{"compound": "bare Mo(110)", "system": "reaction MoO2Cl2 → MoO2Cl* + Cl* at a full inhibitor layer of methanesulfonic acid (bound by MeSO3H → CH3SO3* + ½ H2; 5.9 per nm²), less one molecule per cell,, 1.54 nm² cell", "method": "optB88-vdW//r2SCAN+rVV10", "remark": "not checked against measurements; the inhibitors move aside, over an unknown barrier; the reference layer relaxed to a lower form", "reaction energy (from the separated reactants to the adsorbed products) [eV]": -0.75}
{"compound": "Ru(0001) (clean surface)", "system": "reaction [CH3O3S]* + HfCl4 → Cl* + [CH3O3S]HfCl3* at a full inhibitor layer of methanesulfonic acid (bound by MeSO3H → CH3SO3* + ½ H2; 5.7 per nm²), 1.57 nm² surface unit cell", "method": "r2SCAN+rVV10", "remark": "not checked against measurements", "reaction energy (from the separated reactants to the adsorbed products) [eV]": -0.91}